[transition-state theory on r²SCAN+rVV10] H-Si(111) surface with each top Si atom singly terminated, etch step (*Si)GeH2Cl + HF(g) → *SiH + GeH2ClF(g) (HF breaking the last Ge-Si back bond), 1.15 nm² cell (remark: this method missed its lab check on barriers): log₁₀ of the barrier-crossing rate (s⁻¹ per free site) from the gas phase at 25 °C and 1 Torr = -24.5, log₁₀ of the barrier-crossing rate (s⁻¹ per free site) from the gas phase at 250 °C and 1 Torr = -12.7, log₁₀ of the barrier-crossing rate (s⁻¹ per free site) from the gas phase at 600 °C and 1 Torr = -6.4, log base 10 of the per-second reaction rate constant of the adsorbed species at 25 °C = -20.1, log base 10 of the per-second reaction rate constant of the adsorbed species at 250 °C = -6.4, log base 10 of the per-second reaction rate constant of the adsorbed species at 600 °C = 0.9
[transition-state theory on r²SCAN+rVV10] α-quartz SiO2(0001) with 9.7 geminal silanols per nm², etch step (*O)2Si(OH)2 + HF(g) → (*O)2SiF(OH) + H2O(g) (HF replacing OH), 1.44 nm² cell (remark: this method missed its lab check on barriers): log10 r (r in s⁻¹ per free site) from the gas phase at 1 Torr, 25 °C = -5.6, log10 r (r in s⁻¹ per free site) from the gas phase at 1 Torr, 250 °C = -2.3, log10 r (r in s⁻¹ per free site) from the gas phase at 1 Torr, 600 °C = -0.5, log10 of the kinetic constant in s⁻¹ for the adsorbed molecule passing over the barrier at 25 °C = -4.6, log10 of the kinetic constant in s⁻¹ for the adsorbed molecule passing over the barrier at 250 °C = 2.7, log10 of the kinetic constant in s⁻¹ for the adsorbed molecule passing over the barrier at 600 °C = 6.5
[transition-state theory on HSE06-D3(BJ)//r²SCAN+rVV10 with a CCSD(T) cluster correction] H-covered Ge(110), reaction SnCl2(g) + H* → SnHCl2* (insertion in a surface bond) at a surface Ge atom, 1.36 nm² cell (remark: not checked against measurements): log10 r (r in s⁻¹ per free site), from the gas phase at 1 Torr and 300 °C = -7.1, log10 r (r in s⁻¹ per free site), from the gas phase at 1 Torr and 400 °C = -5.8, log10 r (r in s⁻¹ per free site), from the gas phase at 1 Torr and 500 °C = -4.8, log10[k(300 °C)/s⁻¹], starting from the adsorbed state = -1.1, log10[k(400 °C)/s⁻¹], starting from the adsorbed state = 0.9, log10[k(500 °C)/s⁻¹], starting from the adsorbed state = 2.5
[transition-state theory on rev-vdW-DF2//r²SCAN+rVV10] amorphous Si3N4 with 4.3 × 10¹⁴ F/cm² and 4.3 × 10¹⁴ NH/cm², etch step (*N)2SiF2 + CF4(g) → (*N)SiF3 + *N(CF3) (CF4 breaking the Si-N back bond; once the site has reacted with 1 HF), at the Si that starts bonded to F at 1.58, F at 1.58, N at 1.72 and N at 1.74 Å, whose 1.72 Å bond breaks, 1.16 nm² cell (remark: r2SCAN+rVV10 missed its lab check on barriers; its edge-sharing tetrahedra may be unusually reactive; one patch of a glass that a learned potential made; one site of one small amorphous model; the surface is metastable, as it has a lower form): log₁₀ of the barrier-crossing rate (s⁻¹ per free site) from the gas phase at 25 °C and 1 Torr = -49.9, log₁₀ of the barrier-crossing rate (s⁻¹ per free site) from the gas phase at 250 °C and 1 Torr = -27.7, log₁₀ of the barrier-crossing rate (s⁻¹ per free site) from the gas phase at 600 °C and 1 Torr = -15.6, log base 10 of the per-second reaction rate constant of the adsorbed species at 25 °C = -43.9, log base 10 of the per-second reaction rate constant of the adsorbed species at 250 °C = -20.2, log base 10 of the per-second reaction rate constant of the adsorbed species at 600 °C = -7.5
[transition-state theory on ωB97M-V//r²SCAN+rVV10] fluorinated monoclinic HfO2(-111) surface at a F coverage of 18.3 nm⁻², ligand transfer F* + Zn(C2H5)2 → C2H5* + ZnF(C2H5), which hands C2H5 to a top Hf atom (originally bonded to 5 F and 3 O), 1.31 nm² cell (remark: r2SCAN+rVV10 missed its lab check on barriers; a higher saddle may lie on the way; the products lie above the transition state; the starting site has a lower form; the surface is metastable, as it has a lower form): log10 r (r in s⁻¹ per free site) from the gas phase at 1 Torr, 150 °C = 3.4, log10 r (r in s⁻¹ per free site) from the gas phase at 1 Torr, 250 °C = 2.9, log10 r (r in s⁻¹ per free site) from the gas phase at 1 Torr, 350 °C = 2.5, log10 of the kinetic constant in s⁻¹ for the adsorbed molecule passing over the barrier at 150 °C = 9.0, log10 of the kinetic constant in s⁻¹ for the adsorbed molecule passing over the barrier at 250 °C = 9.6, log10 of the kinetic constant in s⁻¹ for the adsorbed molecule passing over the barrier at 350 °C = 10.1
[transition-state theory on RPBE//r²SCAN+rVV10] clean bixbyite-type In2O3(111), etch step CH3Cl(g) → CH3 (on 1 O) + Cl (on 2 In) (CH3Cl breaking its C-Cl bond), 1.78 nm² cell (remark: not checked against measurements): log₁₀ of the barrier-crossing rate (s⁻¹ per free site) from the gas phase at 250 °C and 1 Torr = -13.6, log₁₀ of the barrier-crossing rate (s⁻¹ per free site) from the gas phase at 600 °C and 1 Torr = -7.1
[transition-state theory on r²SCAN+rVV10] bare (2×1) surface of three epitaxial Ge layers on Si(001), reaction SiHCl3(g) → SiHCl2* + Cl* (dissociative adsorption; the two halves go to the two atoms of one dimer) at whichever two nearby dimer atoms give the lowest path (bare Ge and bare Ge), 2.36 nm² cell (remark: this method missed its lab check on barriers): log10 r (r in s⁻¹ per free site), from the gas phase at 1 Torr and 400 °C = 0.2, log10 r (r in s⁻¹ per free site), from the gas phase at 1 Torr and 600 °C = 0.4, log10 r (r in s⁻¹ per free site), from the gas phase at 1 Torr and 800 °C = 0.6, log10 r (r in s⁻¹ per free site), from the gas phase at 1 Torr and 1000 °C = 0.8, log10[k(400 °C)/s⁻¹], starting from the adsorbed state = 8.6, log10[k(600 °C)/s⁻¹], starting from the adsorbed state = 9.3
[transition-state theory on RPBE//r²SCAN+rVV10] clean Si(001)-2x1, one Ga in the nearest non-bonded like site of the top layer, reaction Si2H6(g) → Si2H5* + H* (dissociative adsorption) at the two atoms of one dimer (bare Si and bare Si), 2.36 nm² cell (remark: r2SCAN+rVV10 missed its lab check on barriers): log10 r (r in s⁻¹ per free site), from the gas phase at 1 Torr and 400 °C = -1.9, log10 r (r in s⁻¹ per free site), from the gas phase at 1 Torr and 600 °C = -1.2, log10 r (r in s⁻¹ per free site), from the gas phase at 1 Torr and 800 °C = -0.7, log10 r (r in s⁻¹ per free site), from the gas phase at 1 Torr and 1000 °C = -0.3
[transition-state theory on r²SCAN+rVV10] pristine GaN(10-10), etch step NF3(g) → 3 F (each on 1 Ga) + N (on 1 N), which frees N2 (NF3 breaking its N-F bond), 0.99 nm² cell (remark: not checked against measurements): log₁₀ of the barrier-crossing rate (s⁻¹ per free site) from the gas phase at 600 °C and 1 Torr = 4.2, log base 10 of the per-second reaction rate constant of the adsorbed species at 25 °C = 11.9
[transition-state theory on HSE06-D3(BJ)//r²SCAN+rVV10] otherwise H-covered Si(001)-2×1, with one Sn atom in the nearest like top site that isn't bonded to the site, reaction SiHCl3(g) → SiHCl2* + Cl* (dissociative adsorption) at the two atoms of one dimer (bare Si and bare Si), 2.36 nm² cell (remark: r2SCAN+rVV10 missed its lab check on barriers): log10 r (r in s⁻¹ per free site), from the gas phase at 1 Torr and 400 °C = 3.7, log10 r (r in s⁻¹ per free site), from the gas phase at 1 Torr and 600 °C = 3.2, log10 r (r in s⁻¹ per free site), from the gas phase at 1 Torr and 800 °C = 2.9, log10 r (r in s⁻¹ per free site), from the gas phase at 1 Torr and 1000 °C = 2.7, log10[k(400 °C)/s⁻¹], starting from the adsorbed state = 10.9, log10[k(600 °C)/s⁻¹], starting from the adsorbed state = 11.1
[transition-state theory on RPBE//r²SCAN+rVV10] clean Ir(111) slab, etch step NF3(g) → F (on 1 Ir) + NF2 (on 1 Ir) (NF3 breaking its N-F bond), 1.02 nm² cell (remark: not checked against measurements): log10 r (r in s⁻¹ per free site) from the gas phase at 1 Torr, 25 °C = -8.4, log10 r (r in s⁻¹ per free site) from the gas phase at 1 Torr, 250 °C = -4.2, log10 r (r in s⁻¹ per free site) from the gas phase at 1 Torr, 600 °C = -1.7
[transition-state theory on HSE06-D3(BJ)//r²SCAN+rVV10] bare TiO2 anatase (001), etch step *TiF + HF(g) → *TiF-F + H (on 1 OH) (HF splitting its H-F bond; once the site has reacted with 1 HF), 1.28 nm² cell (remark: not checked against measurements; a barrierless path may exist; a lower path may exist): log10 r (r in s⁻¹ per free site) from the gas phase at 1 Torr, 25 °C = -3.2, log10 r (r in s⁻¹ per free site) from the gas phase at 1 Torr, 250 °C = -0.5, log10 r (r in s⁻¹ per free site) from the gas phase at 1 Torr, 600 °C = 1.1, log10 of the kinetic constant in s⁻¹ for the adsorbed molecule passing over the barrier at 25 °C = -2.9, log10 of the kinetic constant in s⁻¹ for the adsorbed molecule passing over the barrier at 250 °C = 4.1, log10 of the kinetic constant in s⁻¹ for the adsorbed molecule passing over the barrier at 600 °C = 7.9
[transition-state theory on RPBE//r²SCAN+rVV10] H-covered GaP(001)-2×2, reaction GaCH3(g) + H* → GaH(CH3)* (insertion in a surface bond) at a surface P atom, one H on each dimer, 1.18 nm² cell (remark: not checked against measurements): log10 r (r in s⁻¹ per free site), from the gas phase at 1 Torr and 400 °C = -0.5, log10 r (r in s⁻¹ per free site), from the gas phase at 1 Torr and 550 °C = 0.1, log10 r (r in s⁻¹ per free site), from the gas phase at 1 Torr and 700 °C = 0.5
[transition-state theory on HSE06-D3(BJ)//r²SCAN+rVV10] clean monoclinic WO3(001) surface, ligand transfer O* + SF4 → O-SF3* + F*, which hands F to a top W atom (originally bonded to 5 O), 1.08 nm² cell (remark: not checked against measurements; a higher saddle may lie on the way; a lower path may exist): log10 r (r in s⁻¹ per free site) from the gas phase at 1 Torr, 150 °C = -11.5, log10 r (r in s⁻¹ per free site) from the gas phase at 1 Torr, 250 °C = -9.3, log10 r (r in s⁻¹ per free site) from the gas phase at 1 Torr, 350 °C = -7.7, log10 of the kinetic constant in s⁻¹ for the adsorbed molecule passing over the barrier at 150 °C = -6.7, log10 of the kinetic constant in s⁻¹ for the adsorbed molecule passing over the barrier at 250 °C = -3.1, log10 of the kinetic constant in s⁻¹ for the adsorbed molecule passing over the barrier at 350 °C = -0.6
[transition-state theory on HSE06-D3(BJ)//r²SCAN+rVV10] AlN(10-10), with one NH2 on each top Al and one H on each top N, reaction N-AlMeCl* + NH3 → N-AlCl(NH2)* + CH4 (co-reactant's ligand exchange; following N-H* + AlMe2Cl → N-AlMeCl* + CH4; the grafted Al is bonded to one N and one NH2 of the surface), 0.93 nm² cell (remark: r2SCAN+rVV10 missed its lab check on barriers): log10 r (r in s⁻¹ per free site), from the gas phase at 1 Torr and 100 °C = -13.3, log10 r (r in s⁻¹ per free site), from the gas phase at 1 Torr and 200 °C = -9.9, log10 r (r in s⁻¹ per free site), from the gas phase at 1 Torr and 300 °C = -7.7, log10 r (r in s⁻¹ per free site), from the gas phase at 1 Torr and 400 °C = -6.1, log10[k(100 °C)/s⁻¹], starting from the adsorbed state = -7.7, log10[k(200 °C)/s⁻¹], starting from the adsorbed state = -3.3